Computed values

crystal & space group & theory & volume [Å³ per atom] \\
\hline
SnSiO4 & I-4 & N12 & 18.7 \\